rev-vdW-DF2 predicts that subsurface interstitial O under the Si-terminated PtSi(011) surface (axes b < a < c, 1.3 O atoms/nm², most stable site up to 2.37 Å deep) (remark: metastable, as a structure with a displaced host atom lies lower) has a vibrational wavenumber of O in the frozen host (lowest of its three modes) of 260 1/cm, a middle of three vibrational eigenfrequencies with only the O atom free to move of 513 1/cm and a wavenumber ν̃ of the highest of three localised oxygen vibrations in a static lattice of 664 1/cm.
rev-vdW-DF2 gives oxygen interstitial in the subsurface region of Ru(10-10) (O coverage 14.4 atoms/nm² (10 per cell), most weakly bound atom at its most stable subsurface site within 2.15 Å of the surface, the rest staying adsorbed) a vibrational wavenumber of O in the frozen host (lowest of its three modes) of 575 1/cm, a middle of three vibrational eigenfrequencies with only the O atom free to move of 590 1/cm and a wavenumber ν̃ of the highest of three localised oxygen vibrations in a static lattice of 678 1/cm.
rev-vdW-DF2 predicts that the TS for O penetration into the Co/Si-terminated CoSi<sub>2</sub>(110) surface (O at 1.2 at./nm², between its strongest binding sites on the surface and within 2.15 Å below it) has a lower of the two O vibrational frequencies perpendicular to the path (host atoms fixed) of 384 1/cm and a ν<sub>⊥</sub>(O) (higher of two modes perpendicular to the path, fixed host) of 701 1/cm.
r2SCAN meta-GGA predicts that an added oxygen atom in amorphous ZrB<sub>2</sub> (single cell, most stable site, neighbours Zr 2.15, 2.16, 2.16, 2.30, 2.49 Å) (remark: a most stable site has a host atom moved to another place, and a lower one may have been missed; a learned potential made the glass) has a vibrational frequency ν<sub>min</sub> of O (lowest of 3 modes, fixed host) of 305 1/cm, a rigid-host ν<sub>vib</sub>(O) for the middle of the three modes of 455 1/cm and a wavenumber of the highest of three localised oxygen modes in a rigid host of 528 1/cm.
rev-vdW-DF2 predicts that O at a subsurface interstitial site of Sc-terminated ScSi(010) (axes c < a < b, the most weakly bound atom of an adsorbed layer of 10.3 O atoms/nm² (6 per cell), with the others left on the surface, most stable site up to 2.15 Å deep) (remark: a whole plane shifted sideways, so it may depend on the slab's size; metastable, as a structure with another adatom moved lies lower) has a vibrational wavenumber of O in the frozen host (lowest of its three modes) of 428 1/cm, a middle of three vibrational eigenfrequencies with only the O atom free to move of 492 1/cm and a wavenumber ν̃ of the highest of three localised oxygen vibrations in a static lattice of 583 1/cm.